Simulation summary

1. BiSbSTe2 (space group R3m, #160), two-dimensional structure, 1 layer: PBE+D3(BJ) energy of formation -0.1 eV per atom
2. AlScLa2O6 (space group Cm, #8): DFT-PBEsol energy of formation -3.4 eV per atom
3. SnGeSeTe (space group Pmc21), sheet, 1 layer: rev-vdW-DF2 energy of formation -0.1 eV per atom
4. MnFeGa2F10 (space group C2/m): r²SCAN+rVV10 energy of formation -2.8 eV per atom
5. ZrSSe (space group P63mc), sheet, 1 layer: PET-OMAD-S (machine-learned potential) (remark: doubtful: it includes the strain energy of another functional's geometry) energy of formation -1.3 eV per atom
6. LiGaO2 (space group P4/mmm): PBE+D3(BJ) energy of formation -1.9 eV per atom
7. cubic trisodium bismuthide: PET-OMAD-S (machine-learned potential) energy of formation -0.4 eV per atom [measured: Na3Bi (P63/mmc): formation enthalpy -191 kJ/mol, or -0.494 eV/atom]
8. CrSi2-type tantalum digermanide: DFT-PBE (remark: doubtful: it includes the strain energy of another functional's geometry) energy of formation -0.2 eV per atom
9. Sc7LuTe (space group P-6, #174): DFT (r2SCAN) energy of formation -0.3 eV per atom
10. MoSeTe (space group Cm, #8), two-dimensional structure, 1 layer: vdW-DF-C09 (remark: doubtful: it includes the strain energy of another functional's geometry) energy of formation -0.3 eV per atom
11. ordered Ge0.25Si0.75O2 (space group Cmmm, #65): DFT-PBE energy of formation -2.3 eV per atom
12. tungsten mononitride (space group P63mc, #186): DFT-PBE energy of formation -0.3 eV per atom [measured: WN (phase not stated): formation enthalpy -24 kJ/mol]